HfO2 (Pca21, orthorhombic), La(Hf)–Ta(Hf) center, charge -3, spin 1/2, about C1 symmetry, nucleus: Hf with 7 O at 2.05 to 2.20 Å, 3.44 Å from the atom with the most spin by PBEsol on HSE06 geometries (remark: hardly checked against measurements for such a metal; the electron may be partly the host's own; the isotropic part lacks core polarization) => Hf-177 isotropic HFCC 32.2 MHz, ¹⁷⁷Hf anisotropic hyperfine parameter b (A∥ = a + 2b) -0.73 MHz